Compound  System  Theory  Remark  NQCC C_Q for ¹⁷O [MHz]
amorphous phase of InGaZnO4 (270 K/ps quench)  O atom (bonded to 2 In and 1 Ga at 1.85 to 2.14 Å) (the lower in coupling of 2 such), defect-free, melt-quenched sample 5  HSE06 on r2SCAN geometries  such values missed their lab check; a learned potential made the glass  4.43